First-principles data

orthorhombic Zn6Hg2S6TeSe [Imm2] ((001) biaxial strain, ε = +1.6%) was studied in DFT (PBEsol), where its m_e* equals 0.09 m₀. Within DFT (r2SCAN), triclinic In2GaBNP3 [P1] ((010) biaxial strain, ε = -2%) is found to have a m_e* of 0.18 m₀. monoclinic HfGeSi2O8 [Pm] was studied in LAK, where its m_e* equals 0.68 m₀. monoclinic Cu4Si2TeSe5 [Cm] was studied in hybrid DFT (HSE06) (remark: doubtful), where its m_e* equals 0.29 m₀. monoclinic SnS2 [P2_1/c] was studied in r²SCAN+rVV10, where its m_e* equals 0.35 m₀. rhombohedral MnB2GeO6 [R-3] (FM state) was studied in DFT (r2SCAN), where its m_e* equals 0.64 m₀. Rb2ZnSnTe4 [I-42m] (-0.5% uniaxial strain along [001]) was studied in DFT (r2SCAN), where its m_e* equals 0.36 m₀. Within AK13, monoclinic C4H5N2O3P [P2_1/c] (at a pressure of 1 GPa) is found to have a m_e* of 4.70 m₀. Within SOGGA, triclinic C16H12N8Se2 [P-1] (remark: doubtful) is found to have a m_e* of 6.16 m₀. triclinic C2H9N5S7 [P-1] was studied in DFT (r2SCAN) (remark: doubtful), where its m_e* equals 3.03 m₀. Within DFT (r2SCAN), rhombohedral BaReF6 [R-3] (remark: doubtful) is found to have a m_e* of 3.28 m₀. orthorhombic SbInO3 [Pnma] was studied in GAM, where its m_e* equals 0.83 m₀. Within DFT (r2SCAN), hexagonal BeSe [P6_3/mmc] (at a pressure of 4 GPa) is found to have a m_e* of 0.39 m₀. Within DFT (LDA), InSH [Pm] (+2% uniaxial strain along [001], other dimensions held) is found to have a m_e* of 0.28 m₀. C6Br4O6Ru2 [C2/m] (+3.6% shear strain between [100] and [010]) was studied in optB88-vdW (remark: doubtful), where its m_e* equals 3.70 m₀. triclinic BeZnSiGeAs4 [P1] was studied in GLLB-SC, where its m_e* equals 0.34 m₀. Within DFT (r2SCAN), CdHg3Mg4S2Se6 [Cm] (+2% uniaxial strain along [010]) is found to have a m_e* of 0.11 m₀. Within DFT (r2SCAN), tetragonal GaAl4N2P3 [I-4m2] (remark: doubtful: the gap is so narrow that the bands may be inverted) is found to have a m_e* of 0.15 m₀. triclinic C9H8BrNO2 [P-1] (at a pressure of 6 GPa) was studied in HSE06+D3 (remark: doubtful), where its m_e* equals 3.45 m₀. monoclinic C7H4Cl2O [P2_1] ((001) biaxial strain, ε = -1.5%) was studied in HISS, where its m_e* equals 3.19 m₀. monoclinic AgZnGaS3 [Cm] ((001) biaxial strain, ε = -1%) was studied in HLE17, where its m_e* equals 0.25 m₀. Within optPBE-vdW, tetragonal ordered Sc0.6Ga0.4N [I-4m2] (remark: doubtful) is found to have a m_e* of 0.91 m₀. Within HISS, La2Zr2O7 [Fd-3m] is found to have a m_e* of 0.84 m₀. Within hybrid DFT (HSE06), tetragonal Cu2MnCl4 [I-4] is found to have a m_e* of 0.37 m₀.